First-principles data

crystal, space group, system, expt., functional, E_form [eV atom⁻¹]
BaHg3Tl, I4mm, -, -, r²SCAN, -0.37
BaAl2Ge2, Pnma, -, -, GGA-PBE, -0.41
TlCrBr3, C2/c, -, -, r2SCAN+rVV10, -0.97
AgScF4, I4/mcm, -, -, r²SCAN, -3.18
caesium chromate, P-3m1, -, "Cs2CrO4 (orthorhombic, Pnma): formation enthalpy -1429 kJ/mol, or -2.116 eV/atom", GGA-PBE, -2.03
CeRe2CuSi2, Cmcm, -, -, GGA-PBE, -0.52
WCoB2, Pnma, -, -, r²SCAN, -0.27
Sr3Al2Te2O12, P-4m2, -, -, r²SCAN, -2.42
Co3Ni2Be4P, P4mm, -, -, r²SCAN, -0.40
Cs3TiS4, Pmm2, -, -, GGA-PBEsol, -1.31
K3Si2F11, C2/m, -, -, r2SCAN+rVV10, -3.43
RbAuO2, Cmcm, -, -, r²SCAN, -0.89
CuV2S4, F-43m, -, -, GGA-PBEsol, -0.84
ordered BaW0.5Mo0.5O3, Fm-3m, -, -, r²SCAN, -2.66
K8Ni2Mo3O16, P1, -, -, r2SCAN+U, -1.90
Sr2CuO2I, R-3m, -, -, r²SCAN, -2.15
MoO2Cl2·H2O, Pmn2_1, -, "MoO2Cl2(H2O) (phase not stated): formation enthalpy -245.4 kcal/mol, or -1.33 eV/atom (298 K)", r2SCAN+rVV10, -1.45
HgV2O6, C2, -, -, r²SCAN, -1.99
EuSb3O8, C2, -, -, r²SCAN, -1.89
WOs3, P6_3/mmc, without spin polarization, -, GGA-PBE, -0.06
ordered Cs0.5K0.5SnI3, R3, -, -, r2SCAN+rVV10, -1.00
Ni3BH2, Cmcm, -, -, r²SCAN, -0.09
Rb2Pb2O5, C2/m, -, -, r2SCAN+rVV10, -1.29
CuGaI4, Pc, -, -, r2SCAN+rVV10, -0.45
Pd6In5, P3m1, -, -, r²SCAN, -0.51
KCrMoF6, I-4m2, -, -, r²SCAN, -2.74
BaCa2Bi2, P-3m1, -, -, r2SCAN+rVV10, -1.13
ordered K2.5Na0.5P, P-6m2, -, -, r2SCAN+rVV10, -0.37
MgSiF6, Fm-3m, -, -, PBE0, -3.50
LiH6AsO6, P31c, -, -, r2SCAN+rVV10, -1.30
KCo2ScO4, P-3m1, -, -, r2SCAN+rVV10, -2.08
NaMnSe2, P3m1, -, -, r2SCAN+rVV10, -0.81